Simulation summary

r2SCAN on HSE06 geometries predicts that the S_C-S_C complex in cubic diamond (C) (charge +1, spin 1/2, about C2h symmetry, nucleus: C with 4 C at 1.54 to 1.58 Å, 2.62 Å from the atom with the most spin, mean of 4 alike) (remark: in a test radical the isotropic part was over 25% off the all-electron value) has an A_iso(¹³C) of 7.65 MHz and a ¹³C anisotropic hyperfine parameter b (A∥ = a + 2b) of 0.55 MHz. DD-PBE0 on HSE06 geometries gives the Ga_Si-Sc_Si complex in 4H-CSi (4H polytype, charge -1, spin 1/2, on the hexagonal site of Si and the quasi-cubic site of Si, about Cs symmetry, nucleus: C with 3 Si at 1.84 to 1.85 Å and 1 Ga at 1.98 Å, 3.11 Å from the atom with the most spin, mean of 2 alike) an A_iso(¹³C) of 4.08 MHz, a ¹³C anisotropic hyperfine parameter b (A∥ = a + 2b) of 3.56 MHz and a site spin magnetisation (Voronoi-cell integration) of 0.032 electrons.